With r²SCAN, we obtain for an O atom (bonded to 2 In and 1 Ga; 3.71 Å from the defect) at interstitial H (charge -1; as a hydroxyl; nearest metals Zn at 2.5 Å, In at 2.5 Å, In at 2.7 Å, Zn at 2.7 Å and Zn at 2.8 Å) in amorphous InGaZnO4 quenched at 270 K/ps (remark: not checked against measurements; a learned potential made the glass; the structure isn't a minimum in HSE06; it may ionize in a larger cell; metals trap two of the electrons, and in HSE06 such forms are almost never as stable as charge +1; includes a lasting rearrangement of the glass; without the cell's charged background, about 0.2 eV higher per unit of positive charge; with the core hole its sign may differ) an O 1s XPS binding energy shift (initial-state approximation) referenced to the mean of all O sites in the defect-free film of 0.08 eV and a ΔEB(O 1s, initial state) with respect to the same site in the defect-free cell of -0.03 eV.